First-principles data

derived from G0W0 with the Wannier-Mott model (from r2SCAN) predicts that BaZrN2 (P4/nmm) has a calculated mismatch between the optical gap and 3.9 eV of 1.78 eV.

derived from G0W0 with the Bethe-Salpeter equation (from r2SCAN) gives rhombohedral Ba4 Ca1 S5 (R-3m) a calculated mismatch between the optical gap and 3.9 eV of 0.46 eV.

derived from G0W0 with the Bethe-Salpeter equation (from r2SCAN) predicts that TiP2O6 (R-3) has a calculated mismatch between the optical gap and 3.9 eV of 0.19 eV.

derived from G0W0 with the Bethe-Salpeter equation (from r2SCAN) predicts that tetragonal N4 Na2 W1 Zr1 (I-4) has a calculated mismatch between the optical gap and 3.9 eV of 0.51 eV.

derived from G0W0 with the Bethe-Salpeter equation (from r2SCAN) gives elpasolite Cs2KScCl6 a calculated mismatch between the optical gap and 3.9 eV of 1.73 eV.

derived from G0W0 with the Bethe-Salpeter equation (from r2SCAN) gives perovskite potassium tantalum oxide a calculated mismatch between the optical gap and 3.9 eV of 0.24 eV.

derived from G0W0 with the Bethe-Salpeter equation (from r2SCAN) gives rhombohedral Ba3 Cl2 Se2 (R-3m) a calculated mismatch between the optical gap and 3.9 eV of 0.11 eV.